[r²SCAN] the Σ41 (540)[001] symmetric tilt grain boundary in CsCl-type IrAl (remark: not checked against measurements; a lower structure may exist; may depend on the cell's size): work of separation = 3.00 J/m²